Computed values

We ran transition-state theory on r2SCAN+rVV10 on the reaction Nb-O + NH3 → Nb-NH2 + H-O of one molecule with one Nb-O bond in Nb₂O₅ glass (one representative bond, d(Nb–O) = 2.01 Å, forming ∠Nb–O–Nb = 105° and 124°, attacked Nb bound to 5 O, leaving O to 3 Nb) (remark: not checked against measurements; a learned potential made the glass; other bonds change too; the search is unsure in glasses with a metal; rough, as the saddle's unstable mode wasn't resolved; no tunnelling or back reaction) and found that its log10(r/s⁻¹) for the per-bond rate r at 400 °C and an equilibrium gas pressure of 1 bar is -9.1 and its log10(r/s⁻¹) for the per-bond rate r at 900 °C and an equilibrium gas pressure of 1 bar is -3.3.
When the reaction Ge-O + NH3 → Ge-NH2 + H-O of one molecule with one Ge-O bond in GeO₂ glass (at a typical Ge–O–Ge linkage of 113°, breaking bond 1.77 Å, target Ge bonded to 4 O, leaving O to 2 Ge) is calculated with transition-state theory on r2SCAN+rVV10 (remark: not checked against measurements; a learned potential made the glass; other bonds change too; the attacked bond doesn't fully break; no tunnelling or back reaction), the log10(r/s⁻¹) for the per-bond rate r at 400 °C and an equilibrium gas pressure of 1 bar is -3.1 and the log10(r/s⁻¹) for the per-bond rate r at 900 °C and an equilibrium gas pressure of 1 bar is 0.5.